First-principles data

When the AlZn₂NO₂(100) surface in Cmc2₁ (4.7 Å thick film) is calculated with GW (G0W0@PBEsol), the calculated bandgap energy is 4.5 eV.
We ran MACE-MPA-0 (machine-learned potential) on an In-on-Ti substitution in SnTiS₂Se₂ in Imm2 (1 of 6 replaced) and found that its energy of substitution is 2.6 eV.
We ran DFT (PBEsol) on a neutral Ni-on-Co antisite defect (next to 5 Co, 3 Ge, 3 Ni and 2 Si) in NiCo₃SiGe in Pmn2₁ (24-atom simulation cell) and found that its electronic density of states near the Fermi level (within about 0.4 eV) is 0.849 states/eV per atom, its DOS spin polarization near EF is -23.36 %, its total spin moment ms of the cell is 5.833 μB and its maximum atom-resolved spin moment is 0.642 μB.
We ran DFT (r2SCAN) on Br substituting for I (site 2 of 4) in RaI4 in P-1 (1 in 24) and found that its cell parameter a is 5.850 angstrom, its cell parameter along the b axis is 8.936 angstrom, its unit-cell parameter c is 9.295 angstrom, its mean distance between the dopant and the closest atom is 3.306 angstrom and its volume change per atom is -0.892 %.
When Ga₅InTe₃Se₃ in Cm is calculated with r²SCAN+D3(BJ), the average nearest-neighbor distance around Ga (CN = 4) is 2.539 angstrom.
We ran PBEsol+D3(BJ) on the Al₂Ga₃InP₆(100) surface in C2 (11.7 Å thick film) and found that its ionisation energy is 5.4 eV.
When a neutral Zn-on-Cd antisite in CdZn5S5Se in R3 (48-atom cell) is calculated with r²SCAN+D4, the calculated max. energy gap near EF is 2.418 eV and the calculated E_LUMO − E_HOMO is 2.418 eV.
When the NiNb₈(100) surface in I4/mmm (9.6 Å thick film) is calculated with hybrid DFT (HSE06) (remark: doubtful: it includes the strain energy of another functional's geometry), the surface formation energy is 2.7 J m⁻².